Crystal	Space group	System	Functional	Result
tetragonal Li₂PbGeO₄	I-42m, No. 121	-	HSE06	calculated least direct gap 4.35 eV
orthorhombic Co₂NiGe₂	Pmma, No. 51	(010) surface	r²SCAN	surface energy 1.7 J/m²
monoclinic Fe₈Si	C2/m, No. 12	(110) surface	r²SCAN	surface energy 2.5 J/m²
monoclinic Fe₃CrV₄O₁₆	C2, No. 5	-	derived from displacements and Berry phases for the dielectric response (r2SCAN+U)	mean frequency of the polar vibrations 266 cm⁻¹
tetragonal SrCu₂O₂	I4₁/amd, No. 141	-	HSE06	energy of formation -1.4 eV per atom
monoclinic Sc₆S₅	C2/m, No. 12	(131) surface	r²SCAN	surface energy 0.7 J/m²
tetragonal Cu₃Ga₃SiSe₈	P-4, No. 81	-	HSE06	calculated least direct gap 1.98 eV
CsHgI3	C2/m	-	r2SCAN+rVV10	net moment 0.0 μB per atom